Simulation summary

| compound | system | method | remark | result |
|---|---|---|---|---|
| ZrO2:Ti (Pca2₁, Ti on 6.25% of cation sites) | (001)-oriented film at 0% epitaxial strain, biaxial, one Zr30Ti2O64 special quasirandom structure, uniform switching through the t-phase | r2SCAN | not checked against measurements | energy barrier to polarisation reversal, ΔE_b 39.0 meV per formula unit; relative energy of the reversed state (initial state = 0, dopants not redistributed) 3.1 meV per formula unit; P_s = ΔP/2 along the c axis 49.0 μC cm⁻² |
| Ca/O co-substituted wurtzite AlN (4.17% of cation sites Ca, 4.17% of anion sites O) | σ = 0, Al46Ca2N46O2 SQS (one configuration), lowest path found for P reversal of 48 f.u., no constraint on the path | LDA | not checked against measurements | energy barrier to polarisation reversal, ΔE_b 84.8 meV per formula unit |
| wurtzite GaN with Yb on 4.17% of the cation sites | stress-free, one quasi-random Ga46Yb2N48 cell, uniform polarization reversal through the layered hexagonal structure | HSE06 on r²SCAN+rVV10 geometries | not checked against measurements | energy barrier to polarisation reversal, ΔE_b 455.7 meV per formula unit |
| HfO2:Ce (Pca2₁, Ce on 12.5% of cation sites) | zero external stress, single Hf28Ce4O64 SQS cell, concerted ferroelectric switching via tetragonal geometry | LDA | not checked against measurements | energy barrier to polarisation reversal, ΔE_b 49.0 meV per formula unit; relative energy of the reversed state (initial state = 0, dopants not redistributed) 3.6 meV per formula unit; P_s = ΔP/2 along the c axis 50.7 μC cm⁻² |
| orthorhombic HfO2 (Pca21, No. 29) with 12.5% of its cations replaced by Al, one (001) cation plane being filled before the adjacent one is started, and 3.12% of its O sites left vacant to balance the charge | zero stress, Hf28Al4O62 supercell, homogeneous switching with the polar and spacer layers exchanging roles | LDA | not checked against measurements | energy barrier to polarisation reversal, ΔE_b 50.6 meV per formula unit; relative energy of the reversed state (initial state = 0, dopants not redistributed) 41.6 meV per formula unit; P_s = ΔP/2 along the c axis 40.0 μC cm⁻² |
| wurtzite GaN doped with Si (18.8% of cation sites), charge-compensated by cation vacancies (6.25% of cation sites) | zero external stress, single Ga36Si9N48 SQS cell, concerted ferroelectric switching via layered hexagonal geometry | LDA | not checked against measurements | energy barrier to polarisation reversal, ΔE_b 410.8 meV per formula unit; relative energy of the reversed state (initial state = 0, dopants not redistributed) 9.5 meV per formula unit; P_s = ΔP/2 along the c axis 141.3 μC cm⁻² |
| wurtzite AlN with Lu on 33.3% of the cation sites | (0001) film at -1% biaxial strain, one quasi-random Al32Lu16N48 cell, lowest unconstrained path found for polarization reversal in 48 formula units | r2SCAN | not checked against measurements | energy barrier to polarisation reversal, ΔE_b 49.3 meV per formula unit |
| wurtzite-type Al0.75Sc0.25N with lanthanum substituted on 4.17% of the cation sites | σ = 0, Al34Sc12La2N48 SQS (one configuration), lowest path found for P reversal of 48 f.u., no constraint on the path | r²SCAN+rVV10 | not checked against measurements | energy barrier to polarisation reversal, ΔE_b 70.0 meV per formula unit |